Simulation summary

compound; symmetry; theory; remark; piezoelectric strain coefficient (d11) [pC/N]; piezoelectric strain coefficient (d12) [pC/N]; piezoelectric strain coefficient (d13) [pC/N]; piezoelectric strain coefficient (d15) [pC/N]; piezoelectric strain coefficient (d24) [pC/N]; piezoelectric strain coefficient (d26) [pC/N]
Ga2Se2S; Cc; r²SCAN; signs depend on the cell's orientation; 2.7; 0.2; -0.7; 3.1; 3.3; 0.1